Calculated properties

## InGaZnO4 [P2/m], Se on O's site, Ga and Zn ordered in rows, charge +1, spin 1/2, on the O site with 2 Ga and 2 Zn at a mean 2.03 Å, about Cs symmetry, nucleus: In with 6 O at 2.12 to 2.27 Å, 3.44 Å from the atom with the most spin
HSE06 results
remark: this charge is never the stable one; the isotropic part lacks core polarization
¹¹⁵In hyperfine A-tensor eigenvalue with the smallest absolute value: -30.3 MHz
principal ¹¹⁵In hyperfine coupling constant of intermediate magnitude: -30.6 MHz
¹¹⁵In HFC tensor principal value of greatest magnitude: -32.3 MHz

## bixbyite In2O3 [Ia-3], N on O's site next to N on O's site, charge +1, spin 1/2, about C2 symmetry, nucleus: In with 5 O at 2.17 to 2.20 Å and 1 N at 2.28 Å, 2.28 Å from the atom with the most spin, mean of 2 alike
HSE06 results
remark: rough, as it's sensitive to the k-mesh; the isotropic part lacks core polarization
¹¹⁵In hyperfine A-tensor eigenvalue with the smallest absolute value: -25.5 MHz
principal ¹¹⁵In hyperfine coupling constant of intermediate magnitude: -38.9 MHz
¹¹⁵In HFC tensor principal value of greatest magnitude: -40.7 MHz